First-principles data

Calculations on SrGa2O4 in P21/c (gap: HSE06, wavelength: 589, thickness: 500) with r²SCAN with independent particles and HSE06's gap, at long wavelengths yield a long-wavelength refractive index (IPA) of 1.735 and a Δn(ω→0) in the IPA of 0.030.

Calculations on La2O2(O2) in C2/m with r²SCANh yield a ΔHf of -3.16 eV per atom.

With B3LYP, we obtain for Al2Ag2SeS3 in C2 an εs of 8.1.

With r2SCAN, we obtain for the (230) surface of Mg2AlSbN4 in Pmn21 a surface energy of 1.60 J/m2.

With r²SCAN0, we obtain for AlCs3O3 in P21/c a V/N of 23.3 Å^3/atom.

Calculations on Co2Al2Ge in P-3m1 with phonons alone in r²SCAN, at 300 K yield a r2SCAN electron mean free path at 300 K, including any spin-orbit correction of 10.0 nm and a resistivity due to phonon scattering at 300 K, calculated with the r2SCAN functional and any correction for spin-orbit interaction of 11.41 uOhm cm.

With r²SCAN+rVV10, we obtain for AlLiAs2O7 in C2 a modulus of rigidity (G) of 52 GPa and a modulus of elasticity in tension of 137 GPa.

With r2SCAN, we obtain for Ni4Ca3Si4 in Immm a ΔHf of -0.58 eV per atom.